An N atom (bonded to 2 C and Ti, and to Al of the surface; one of 2 alike) of intact adsorbed Ti(NMe2)4 on Al(111) (clean surface) (coverage 0.91 per nm²) was studied in RPBE ΔSCF on r2SCAN+rVV10 geometries (remark: its lab check passed, but had no case like this; partly dissociated, with a bond stretched by over 18%), where its N 1s binding energy (referenced to the Fermi level, calibrated to one measured line) equals 398.58 eV.

An N atom (in a molecule with no bond to the surface; bonded to H, C and N; donating an H bond to O) of intact adsorbed 1,2,4-triazole on OH- and H-passivated Si(100)-2×1 (one of each per dimer, OH lining one side of the row and H the other) (coverage 0.85 per nm²) was studied in r2SCAN ΔSCF on r2SCAN+rVV10 geometries (remark: the surface is metastable, as it has a lower form), where its BE(N 1s) relative to E_vac of the surface prior to adsorption (single-line experimental calibration) equals 405.91 eV.

Within r2SCAN ΔSCF on r2SCAN+rVV10 geometries, an N atom (in a molecule with no bond to the surface; bonded to 2 C and Mo; one of 4 alike) of intact adsorbed Mo(NMe2)4 on hydroxylated α-cristobalite SiO2(101) (single silanols, 4.9 OH/nm²) (coverage 0.61 per nm²) (remark: its lab check passed, but had no case like this) is found to have a BE(N 1s) relative to E_vac of the surface prior to adsorption (single-line experimental calibration) of 403.15 eV.

Within r2SCAN ΔSCF on HSE06 geometries, an added N atom (bonded to 3 Si at 1.70 to 1.93 Å; 0.6 Å into the Si from the interface) at a regular Si-Si bond with added N (charge -1; 1.0 Å into the Si from the interface) in a stack of nitrogen-containing SiO2 on the (001) surface of silicon (remark: atoms' shifts narrowly missed their lab check; one small model of the interface) is found to have a Si-VBM-referenced N 1s binding energy Eb with single-line calibration to experiment of 395.81 eV.

Within PBEsol ΔSCF on r2SCAN+rVV10 geometries, an N atom (bonded to 2 C and Si, and to Mo of the surface; one of 2 alike) of intact adsorbed SiH2(NEt2)2 on Mo(110) (clean surface) (coverage 0.65 per nm²) (remark: its lab check passed, but had no case like this; at best metastable, as a reacted form is lower) is found to have a N 1s binding energy (referenced to the Fermi level, calibrated to one measured line) of 398.93 eV.

Within r2SCAN ΔSCF on r2SCAN+rVV10 geometries, an N atom (in C8H25HfN4; bonded to H, 2 C and Hf; donating an H bond to O) of reacted Hf(NMe2)4 (turned into C8H25HfN4 (with H from the slab, on N and O)) on aminated monoclinic HfO2(001) (bridging NH2: 3.8 nm⁻², bridging OH: 3.8 nm⁻²) (coverage 0.95 per nm²) (remark: its lab check passed, but had no case like this; the surface is metastable, as it has a lower form; other products may be lower) is found to have a BE(N 1s) relative to E_vac of the surface prior to adsorption (single-line experimental calibration) of 403.96 eV.

An N atom (bonded to 2 C and Si, and to Pd of the surface; one of 2 alike) of intact adsorbed SiMe2(NMe2)2 on Pd(111) (clean surface) (coverage 0.95 per nm²) was studied in RPBE ΔSCF on r2SCAN+rVV10 geometries (remark: its lab check passed, but had no case like this), where its N 1s binding energy (referenced to the Fermi level, calibrated to one measured line) equals 399.13 eV.

Within r2SCAN ΔSCF on r2SCAN+rVV10 geometries, a surface N atom (bonded to H and 3 Ti, and to Ti of the adsorbate; donating an H bond to I; 0.1 Å above the adsorbate-free surface's top heavy atom; one of 2 alike) beside the adsorbed product of the step N-H* + TiI4 → N-TiI3* + HI on (111) surface of TiN with a full NH overlayer where the next nitrogen layer would lie (coverage 1.08 per nm²) (remark: its lab check passed, but had no case like this; an idealized termination; the product may have lower forms) is found to have a N 1s binding energy (referenced to the Fermi level, calibrated to one measured line) of 396.98 eV, a binding energy offset of the nitrogen 1s photoemission peak from the substrate's own peak of -0.24 eV, a N 1s core-level shift excluding final-state screening, relative to the same line of the substrate of -0.64 eV and a N 1s XPS shift due to final-state effects, measured from the substrate's own peak of 0.40 eV.

Within PBEsol ΔSCF on r2SCAN+rVV10 geometries, an N atom (bonded to 2 C and Si) of intact adsorbed SiH3(NiPr2) on bare Ge(100), with buckled dimers (p(2×2)) (coverage 0.78 per nm²) (remark: its lab check passed, but had no case like this) is found to have a BE(N 1s) relative to E_vac of the surface prior to adsorption (single-line experimental calibration) of 403.51 eV.

Within HSE06 ΔSCF on r2SCAN+rVV10 geometries, an N atom (in C4H10N; bonded to 2 C, and to Zr of the surface) of reacted Ta(NtBu)(NEt2)3 (split into C12H29N3Ta (on O and Zr) and C4H10N (on Zr)) on clean m-ZrO2(-111) (coverage 0.56 per nm²) (remark: its lab check passed, but had no case like this; other products may be lower) is found to have a BE(N 1s) relative to E_vac of the surface prior to adsorption (single-line experimental calibration) of 402.13 eV.

Within RPBE ΔSCF on r2SCAN+rVV10 geometries, an N atom (in H8NSi3; bonded to 3 Si, and to Cu of the surface) of reacted trisilylamine (split into H8NSi3 (on Cu) and H (on Cu)) on Cu(100) (clean surface) (coverage 0.99 per nm²) (remark: its lab check passed, but had no case like this; other products may be lower) is found to have a N 1s binding energy (referenced to the Fermi level, calibrated to one measured line) of 397.87 eV.

An N atom (in C8H19N2OW; bonded to C and W, and to Ga of the surface) of the adsorbed product of the step O-W(NtBu)2(NMe2)* + H2O → O-W(NtBu)2(OH)* + HNMe2 (earlier: W(NtBu)2(NMe2)2 binds at O-H and loses NMe2 as HNMe2) on amorphous InGaZnO4 with 6.9 OH per nm² (coverage 0.86 per nm²) was studied in HSE06 ΔSCF on r2SCAN+rVV10 geometries (remark: its lab check passed, but had no case like this; one small patch, and a learned potential made the glass; the surface is metastable, as it has a lower form; the product may have lower forms), where its BE(N 1s) relative to E_vac of the surface prior to adsorption (single-line experimental calibration) equals 402.24 eV.

Within RPBE ΔSCF on r2SCAN+rVV10 geometries, a surface N atom (bonded to 5 Ta, and to Si of the adsorbate; 0.6 Å below the adsorbate-free surface's top heavy atom) beside intact adsorbed SiH2(NHtBu)2 on clean c-TaN(100) with a distorted structure (coverage 0.65 per nm²) (remark: its lab check passed, but had no case like this; the thin slab distorts; the surface is metastable, as it has a lower form; the slab is probably too thin, so it may be 0.4 eV off) is found to have a N 1s binding energy (referenced to the Fermi level, calibrated to one measured line) of 398.10 eV and a binding energy offset of the nitrogen 1s photoemission peak from the substrate's own peak of -0.35 eV.

An N atom (bonded to 5 Ti at 2.06 to 2.15 Å; 2.5 Å from the defect's centre; 2.1 Å into the electrode from the electrode's outer plane) at Al on Ti's site (0.4 Å outside the electrode's outer plane) in a stack of m-HfO2(010) with TiN(001) top and bottom electrodes was studied in r2SCAN ΔSCF (remark: atoms' shifts narrowly missed their lab check; one small model of the interface; the stack has a lower, rebuilt form), where its N 1s BE (vs. EF, calibrated to one measured line) equals 396.75 eV and its N 1s BE shift vs. the mean BE inside the defect-free electrode equals -0.28 eV.

Within PBEsol ΔSCF on r2SCAN+rVV10 geometries, an N atom (in NH4, which has no bond to the surface; bonded to 4 H; donating 3 H bonds to S) of reacted NH3 (turned into NH4 (with H from the slab, with no bond to the surface)) on zinc-blende ZnS(110) at 1 ML H2S (one per top Zn), a third of it split into SH and H (coverage 0.82 per nm²) (remark: its lab check passed, but had no case like this; the surface is metastable, as it has a lower form; other products may be lower) is found to have a BE(N 1s) relative to E_vac of the surface prior to adsorption (single-line experimental calibration) of 406.87 eV.

Within RPBE ΔSCF on r2SCAN+rVV10 geometries, an N atom (in NH2; bonded to 2 H, and to 2 Pt of the surface) of the adsorbed product of the step NH3 → NH2* + H* (NH3 dissociates at a bond to H) on Pt(111) (clean surface) (coverage 0.94 per nm²) (remark: the program warned about the relaxation's electronic state; the product may have lower forms) is found to have a N 1s binding energy (referenced to the Fermi level, calibrated to one measured line) of 398.40 eV.

An N atom (in C2H6N; bonded to 2 C, and to Ti of the surface) of the adsorbed product of the step Ta(NMe2)5 → Ta(NMe2)4* + NMe2* on clean anatase TiO2(101) (coverage 0.86 per nm²) was studied in r2SCAN ΔSCF on r2SCAN+rVV10 geometries (remark: its lab check passed, but had no case like this; the product may have lower forms), where its BE(N 1s) relative to E_vac of the surface prior to adsorption (single-line experimental calibration) equals 402.97 eV.

Within r2SCAN ΔSCF on r2SCAN+rVV10 geometries, an N atom (bonded to 2 C and Ta) of intact adsorbed Ta(NtBu)(NEt2)3 on clean NiSi(010) (Pnma setting, b the shortest axis) (coverage 0.44 per nm²) (remark: its lab check passed, but had no case like this; the thin slab distorts; the surface is metastable, as it has a lower form) is found to have a N 1s binding energy (referenced to the Fermi level, calibrated to one measured line) of 398.59 eV.

An added N atom (bonded to 2 H at 1.00 to 1.01 Å and 1 Si at 1.70 Å; 0.3 Å into the amorphous SiO2 from the Si0.75Ge0.25/SiO2 interface at the channel's upper face) at a Si dangling bond (backed by one Ge, one O and one Si) with added NH2 (charge 0; 0.3 Å into the amorphous SiO2 from the Si0.75Ge0.25/SiO2 interface at the channel's upper face) in a stack of HfO2/SiO2 on Si0.75Ge0.25(001) strained to Si was studied in HSE06 ΔSCF (remark: atoms' shifts narrowly missed their lab check; one small model of the interface; the alloy is an ordered stand-in), where its N 1s line position on the binding-energy scale (Si0.75Ge0.25 VBM at zero, calibrated to one measured line) equals 397.70 eV.

Within r2SCAN ΔSCF, an N atom (bonded to 5 Ta at 2.06 to 2.21 Å; 2.4 Å from the defect's centre; 2.1 Å into the electrode from the electrode's outer plane) at interstitial O (3.4 Å into the electrode from the electrode's outer plane) in a stack of monoclinic-phase HfO2(001) capacitor with TaN(001) electrodes (remark: atoms' shifts narrowly missed their lab check; one small model of the interface; the stack has a lower, rebuilt form; includes a wider rearrangement of the stack) is found to have a N 1s BE (vs. EF, calibrated to one measured line) of 397.52 eV and a N 1s BE shift vs. the mean BE inside the defect-free electrode of -0.19 eV.

Within HSE06 ΔSCF on r2SCAN+rVV10 geometries, an N atom (in FN; bonded to F, and to O of the surface) of reacted NF3 (split into FN (on O) and 2 × F (on Zn)) on adsorbate-free wurtzite-type ZnO(10-10) (coverage 0.75 per nm²) (remark: its lab check passed, but had no case like this; other products may be lower; less sure, as electrons probably drifted into a level that the hole pulls down; functionals disagree widely) is found to have a BE(N 1s) relative to E_vac of the surface prior to adsorption (single-line experimental calibration) of 408.99 eV.

An N atom (in C8H24N4Ta; bonded to 2 C and Ta) of the adsorbed product of the step Ta(NMe2)5 → Ta(NMe2)4* + NMe2* on W(110) (clean surface) (coverage 0.88 per nm²) was studied in PBEsol ΔSCF on r2SCAN+rVV10 geometries (remark: its lab check passed, but had no case like this; the product may have lower forms; the hole is probably overscreened in this small cell; a charge-transfer final state, so the main line may lie higher), where its N 1s binding energy (referenced to the Fermi level, calibrated to one measured line) equals 398.73 eV.

Within r2SCAN ΔSCF on r2SCAN+rVV10 geometries, a surface N atom (bonded to 3 Si; 2.0 Å below the adsorbate-free surface's top heavy atom; N-Si 1.72 to 1.75 Å) beside reacted InMe3 (split into CH3In (on N) and 2 × CH3 (on Si)) on bare (10-10) β-Si3N4 (coverage 0.76 per nm²) (remark: its lab check passed, but had no case like this; other products may be lower) is found to have a BE(N 1s) relative to E_vac of the surface prior to adsorption (single-line experimental calibration) of 402.77 eV, a binding energy offset of the nitrogen 1s photoemission peak from the substrate's own peak of -0.74 eV, a N 1s core-level shift excluding final-state screening, relative to the same line of the substrate of -0.69 eV and a N 1s XPS shift due to final-state effects, measured from the substrate's own peak of -0.05 eV.

An added N atom (bonded to 2 H at 1.01 Å and 1 C at 1.47 Å; 0.7 Å into the amorphous SiO2 from the interface at the C face (000-1) of 4H-SiC) at a C dangling bond (backed by three Si) with added NH2 (charge 0; 0.6 Å into the amorphous SiO2 from the interface at the C face (000-1) of 4H-SiC) in a stack of SiO2 on the polar planes of SiC (4H polytype) was studied in r2SCAN ΔSCF on HSE06 geometries (remark: atoms' shifts narrowly missed their lab check; one small model of the interface), where its N 1s BE (vs. 4H-SiC VBM, calibrated to one measured line) equals 397.00 eV.